With r²SCAN ΔSCF on r²SCAN+rVV10 geometries, we obtain for an N atom (in C6H17HfN2Se; bonded to 2 C and Hf; one of 2 alike) of the adsorbed product of the step O-Hf(NEtMe)3* + H2Se → O-Hf(NEtMe)2(SeH)* + HNEtMe (earlier: Hf(NEtMe)4 binds at O-H and loses NEtMe as HNEtMe) on α-cristobalite SiO2(101) with 4.9 single silanols per nm² (coverage 0.61 per nm²) (remark: its lab check passed, but had no case like this; the product may have lower forms) a N 1s BE (vs. E_vac of the adsorbate-free surface, one-point calibration to experiment) of 402.76 eV.

Calculations on an N atom (bonded to 3 Si, and to Si of the surface) of intact adsorbed trisilylamine on bare Si(100) p(2×2) surface with tilted dimers (at a coverage of 0.85/nm²) with HSE06 ΔSCF on r²SCAN+rVV10 geometries (remark: its lab check passed, but had no case like this; at best metastable, as a reacted form is lower) yield a N 1s BE (vs. E_vac of the adsorbate-free surface, one-point calibration to experiment) of 404.22 eV.

Calculations on an N atom (in C6H18HfN3; bonded to 2 C and Hf, and to Hf of the surface) of the adsorbed product of the step O-H* + Hf(NMe2)4 → O-Hf(NMe2)3* + HNMe2 on amorphous HfO2 surface at a coverage of 6.7 OH per nm² (at a coverage of 0.84/nm²) with HSE06 ΔSCF on r²SCAN+rVV10 geometries (remark: its lab check passed, but had no case like this; one small patch, and a learned potential made the glass; the product may have lower forms) yield a N 1s BE (vs. E_vac of the adsorbate-free surface, one-point calibration to experiment) of 402.46 eV.

With RPBE ΔSCF on r²SCAN+rVV10 geometries, we obtain for an N atom (bonded to 2 H and C, and to Ti of the surface) of intact adsorbed aniline on TiN(100) (clean surface) (at a coverage of 0.86/nm²) (remark: its lab check passed, but had no case like this) a N 1s BE (vs. E_F, one-point calibration to experiment) of 401.10 eV and a N 1s binding energy shift relative to the substrate peak of 3.88 eV.

With PBEsol ΔSCF on r²SCAN+rVV10 geometries, we obtain for an N atom (in C4H12NSi; bonded to 2 C and Si; accepting an H bond from N) of the adsorbed product of the step N-H* + SiMe2(NMe2)2 → N-SiMe2(NMe2)* + HNMe2 on β-Si3N4(0001) slab terminated by 6.0 NH2 and 6.0 NH per square nanometer of surface (at a coverage of 0.67/nm²) (remark: its lab check passed, but had no case like this; the product may have lower forms) a N 1s BE (vs. E_vac of the adsorbate-free surface, one-point calibration to experiment) of 402.81 eV and a N 1s binding energy shift relative to the substrate peak of 2.26 eV.

Calculations on an N atom (bonded to 4 Mo of the surface) of reacted NF3 (split into N (on Mo) and 3 × F (on Mo)) on clean Mo(110) (at a coverage of 0.89/nm²) with r²SCAN ΔSCF on r²SCAN+rVV10 geometries (remark: its lab check passed, but had no case like this; other products may be lower) yield a N 1s BE (vs. E_F, one-point calibration to experiment) of 396.59 eV.

Calculations on AlN(10-10), with one OH on each top Al and one H on each top N with HSE06 ΔSCF on r²SCAN+rVV10 geometries (remark: its lab check passed, but had no case like this; the surface is metastable, as it has a lower form) yield an E_B(N 1s) (interior site ~6 Å deep, E_vac = 0, calibrated to one experimental line) of 401.89 eV.

Calculations on an N atom (bonded to 6 Ta at 2.20 to 2.27 Å; 4.4 Å into the electrode from the electrode's outer plane) in a stack of TaN(001)/a-Al2O3/TaN(001) stack with PBEsol ΔSCF on r²SCAN geometries (remark: atoms' shifts narrowly missed their lab check; one small model of the interface; the stack has a lower, rebuilt form) yield a N 1s BE (vs. E_F, calibrated to one measured line) of 398.27 eV, a shift in N 1s binding energy from its average over the electrode's interior nitrogen atoms of 0.01 eV, a ΔE_B(N 1s, initial state) relative to the electrode interior mean of 0.01 eV and a final-state contribution to the N 1s core-level shift relative to the mean line inside the electrode of 0.00 eV.

With RPBE ΔSCF on r²SCAN+rVV10 geometries, we obtain for an N atom (in C6H18N3Sn; bonded to 2 C and Sn) of reacted Sn(NMe2)4 (split into C6H18N3Sn (on Co and Si) and C2H6N (on Si)) on clean Si-Co-Si trilayer-terminated CoSi2(111) (at a coverage of 0.91/nm²) (remark: its lab check passed, but had no case like this; other products may be lower; the hole is probably overscreened in this small cell) a N 1s BE (vs. E_F, one-point calibration to experiment) of 398.23 eV.

With HSE06 ΔSCF on r²SCAN+rVV10 geometries, we obtain for a surface N atom (bonded to 3 Ga, and to B of the adsorbate; level with the adsorbate-free surface's top heavy atom) beside reacted BCl3 (split into BCl2 (on N) and Cl (on Ga)) on GaN(10-10) (clean surface) (at a coverage of 1.01/nm²) (remark: its lab check passed, but had no case like this; other products may be lower) a N 1s BE (vs. E_vac of the adsorbate-free surface, one-point calibration to experiment) of 403.01 eV and a N 1s binding energy shift relative to the substrate peak of 1.22 eV.

With HSE06 ΔSCF on r²SCAN+rVV10 geometries, we obtain for an N atom (bonded to 2 C and Si; one of 4 alike) of gaseous tetrakis(dimethylamino)silane (Si(NMe2)4) (free molecule) a N 1s ionization potential (IP, relative to vacuum, aligned to one experimental line) of 403.59 eV and a nitrogen 1s core-electron binding energy shift (ΔCEBE) from N bonded to 3 H in gaseous NH3 of -1.93 eV.

Calculations on an N atom (bonded to 2 H and N; donating an H bond to O) of intact adsorbed N2H4 on Ir(111), with a quarter layer of O in fcc hollows (2×2) (coverage 0.98 per nm²) with r²SCAN ΔSCF on r²SCAN+rVV10 geometries yield a N 1s BE (vs. E_F, one-point calibration to experiment) of 399.32 eV.

Calculations on an N atom (in C12H33HfN4; bonded to H, 2 C and Hf; donating an H bond to O) of reacted Hf(NEtMe)4 (turned into C12H33HfN4 (with H from the slab, on O and Zr)) on (-111)-oriented monoclinic ZrO2 after surface hydroxylation (4.5 × 10¹⁴ OH/cm² in bridging sites) (at a coverage of 0.75/nm²) with PBEsol ΔSCF on r²SCAN+rVV10 geometries (remark: its lab check passed, but had no case like this; other products may be lower) yield a N 1s BE (vs. E_vac of the adsorbate-free surface, one-point calibration to experiment) of 403.95 eV.

Calculations on an N atom (in C6H17N2OZr; bonded to 2 C and Zr, and to Ga of the surface) of the adsorbed product of the step O-Zr(NEtMe)3* + H2O → O-Zr(NEtMe)2(OH)* + HNEtMe (earlier: Zr(NEtMe)4 binds at O-H and loses NEtMe as HNEtMe) on amorphous InGaZnO4 surface at a coverage of 6.9 OH per nm² (at a coverage of 0.86/nm²) with r²SCAN ΔSCF on r²SCAN+rVV10 geometries (remark: its lab check passed, but had no case like this; one small patch, and a learned potential made the glass; the surface is metastable, as it has a lower form; the product may have lower forms) yield a N 1s BE (vs. E_vac of the adsorbate-free surface, one-point calibration to experiment) of 403.48 eV.

With r²SCAN ΔSCF on r²SCAN+rVV10 geometries, we obtain for an N atom (bonded to 2 H and C) of gaseous butylamine (BuNH2) (isolated molecule) a N 1s ionization potential (IP, relative to vacuum, aligned to one experimental line) of 404.75 eV, a nitrogen 1s core-electron binding energy shift (ΔCEBE) from N bonded to 3 H in gaseous NH3 of -0.77 eV, a N 1s CLS in the initial-state approximation, relative to N bonded to 3 H in an isolated NH3 molecule of -0.02 eV and a final-state term of ΔBE(N 1s) vs. gas-phase NH3 (reference N bonded to 3 H) of -0.75 eV.

Calculations on an N atom (in NH2; bonded to 2 H, and to 2 Rh of the surface; one of 2 alike) of the adsorbed product of the step N2H4 → NH2* + NH2* (N2H4 dissociates at its N-N bond) on clean Rh(111) (at a coverage of 1.01/nm²) with RPBE ΔSCF on r²SCAN+rVV10 geometries (remark: the product may have lower forms) yield a N 1s BE (vs. E_F, one-point calibration to experiment) of 398.11 eV.

With HSE06 ΔSCF on r²SCAN+rVV10 geometries, we obtain for an N atom (bonded to H, N and C; donating an H bond to O) of intact adsorbed benzotriazole on amorphous Al2O3 surface at a coverage of 7.2 OH per nm² (at a coverage of 0.90/nm²) (remark: its lab check passed, but had no case like this; one small patch, and a learned potential made the glass; the surface is metastable, as it has a lower form) a N 1s BE (vs. E_vac of the adsorbate-free surface, one-point calibration to experiment) of 406.46 eV.

With PBEsol ΔSCF on HSE06 geometries, we obtain for an added N atom (bonded to 1 H at 1.02 Å, 1 Ga at 1.91 Å, 1 Zn at 1.98 Å and 1 Al at 2.00 Å; 0.6 Å into the amorphous In3GaZn2O8 from the interface) at an O vacancy with added NH (charge 0; 1.1 Å into the amorphous In3GaZn2O8 from the interface) in a stack of amorphous Al2O3 on an amorphous In3GaZn2O8 substrate (remark: atoms' shifts narrowly missed their lab check; one small model of the interface) a N 1s BE vs. amorphous In3GaZn2O8 VBM (calibrated to one measured line) of 395.76 eV.

With PBEsol ΔSCF on r²SCAN+rVV10 geometries, we obtain for an N atom (in C2H6N; bonded to 2 C, and to 2 W of the surface) of the adsorbed product of the step Ti(NMe2)4 → Ti(NMe2)3* + NMe2* on clean W(110) (at a coverage of 0.88/nm²) (remark: its lab check passed, but had no case like this; the product may have lower forms) a N 1s BE (vs. E_F, one-point calibration to experiment) of 398.83 eV.

With r²SCAN ΔSCF on r²SCAN+rVV10 geometries, we obtain for an N atom (bonded to 2 C and Hf, and to Ru of the surface) of intact adsorbed HfCp(NMe2)3 on Ru(0001)-(2×2) with 0.25 ML of O in hcp sites (at a coverage of 0.99/nm²) (remark: its lab check passed, but had no case like this) a N 1s BE (vs. E_F, one-point calibration to experiment) of 398.02 eV.

Calculations on an N atom (bonded to 3 C and Al) of intact adsorbed AlH3(NMe3) on NiAl(110) (clean surface) (at a coverage of 1.08/nm²) with r²SCAN ΔSCF on r²SCAN+rVV10 geometries (remark: its lab check passed, but had no case like this; the hole is probably overscreened in this small cell) yield a N 1s BE (vs. E_F, one-point calibration to experiment) of 401.49 eV.

With RPBE ΔSCF on r²SCAN+rVV10 geometries, we obtain for an N atom (in C2H6N; bonded to 2 C, and to 2 Al of the surface) of the adsorbed product of the step SiMe3* → SiMe2* + Me* (earlier: SiMe3(NMe2) dissociates at its bond to NMe2) on clean Al(111) (at a coverage of 0.91/nm²) (remark: its lab check passed, but had no case like this; the product may have lower forms) a N 1s BE (vs. E_F, one-point calibration to experiment) of 398.85 eV.

Calculations on an N atom (bonded to 6 Ta at 2.18 to 2.45 Å; 4.2 Å into the electrode from the electrode's outer plane) in a stack of TaN(001)/m-HfO2(001)/TaN(001) stack with LAK ΔSCF on r²SCAN geometries (remark: atoms' shifts narrowly missed their lab check; one small model of the interface; the stack has a lower, rebuilt form) yield a N 1s BE (vs. E_F, calibrated to one measured line) of 397.69 eV and a shift in N 1s binding energy from its average over the electrode's interior nitrogen atoms of 0.06 eV.

Calculations on an N atom (bonded to 3 Si at 1.73 to 1.74 Å; 2.7 Å into the amorphous SiO2 from the interface) in a stack of nitrided SiO2 on (110) silicon with PBEsol ΔSCF on HSE06 geometries (remark: atoms' shifts narrowly missed their lab check; one small model of the interface) yield a Si-VBM-referenced N 1s binding energy E_b with single-line calibration to experiment of 398.13 eV.

Calculations on a surface N atom (bonded to 6 Mo; 2.3 Å below the surface's top heavy atom; one of 8 alike) of clean (001) surface of β-Mo2N with RPBE ΔSCF on r²SCAN+rVV10 geometries (remark: its lab check passed, but had no case like this) yield a N 1s BE (vs. E_F, one-point calibration to experiment) of 398.37 eV and a N 1s binding energy shift relative to the substrate peak of 0.19 eV.

Calculations on an N atom (bonded to 2 H and N) of intact adsorbed N2H4 on clean C54 TiSi2(001) surface (at a coverage of 0.64/nm²) with RPBE ΔSCF on r²SCAN+rVV10 geometries (remark: its lab check passed, but had no case like this; the thin slab distorts; the surface is metastable, as it has a lower form) yield a N 1s BE (vs. E_F, one-point calibration to experiment) of 400.09 eV.

Calculations on an N atom (bonded to 2 C) of gaseous 1,2,4-triazole (isolated molecule) with RPBE ΔSCF on r²SCAN+rVV10 geometries yield a N 1s ionization potential (IP, relative to vacuum, aligned to one experimental line) of 404.91 eV and a nitrogen 1s core-electron binding energy shift (ΔCEBE) from N bonded to 3 H in gaseous NH3 of -0.61 eV.

Calculations on an N atom (bonded to H and 2 Si) of gaseous disilazane (free molecule) with PBEsol ΔSCF on r²SCAN+rVV10 geometries yield a N 1s ionization potential (IP, relative to vacuum, aligned to one experimental line) of 404.42 eV and a nitrogen 1s core-electron binding energy shift (ΔCEBE) from N bonded to 3 H in gaseous NH3 of -1.10 eV.

With RPBE ΔSCF on r²SCAN+rVV10 geometries, we obtain for an N atom (bonded to 3 C and Al) of gaseous trihydrido(trimethylamine)aluminium (AlH3(NMe3)) (free molecule) (remark: its lab check passed, but lacked some of these elements) a N 1s ionization potential (IP, relative to vacuum, aligned to one experimental line) of 406.52 eV and a nitrogen 1s core-electron binding energy shift (ΔCEBE) from N bonded to 3 H in gaseous NH3 of 1.00 eV.

Calculations on an N atom (bonded to 2 C and Si; one of 3 alike) of gaseous tris(dimethylamino)(methyl)silane (SiMe(NMe2)3) (free molecule) with HSE06 ΔSCF on r²SCAN+rVV10 geometries yield a N 1s ionization potential (IP, relative to vacuum, aligned to one experimental line) of 403.65 eV and a nitrogen 1s core-electron binding energy shift (ΔCEBE) from N bonded to 3 H in gaseous NH3 of -1.87 eV.

Calculations on an N atom (bonded to 5 Ti at 2.07 to 2.25 Å; in the electrode's outer plane) in a stack of TiN(001)/a-ZrO2/TiN(001) stack with 5.2 extra O atoms per nm² with r²SCAN ΔSCF (remark: atoms' shifts narrowly missed their lab check; one small model of the interface) yield a N 1s BE (vs. E_F, calibrated to one measured line) of 396.39 eV and a shift in N 1s binding energy from its average over the electrode's interior nitrogen atoms of -0.88 eV.